First-principles data

With r2SCAN, we obtain for triclinic CaLa2O12Sr2Zr3 (P1, triclinic) a lattice thermal conductivity in its best direction at 300 K by the Boltzmann equation in r2SCAN of 1.76 W/(m K). With r2SCAN+rVV10, we obtain for tetragonal ordered BeSe0.75S0.25 (P-4m2, tetragonal) a lattice thermal conductivity in its best direction at 300 K by the Boltzmann equation in r2SCAN of 75.95 W/(m K).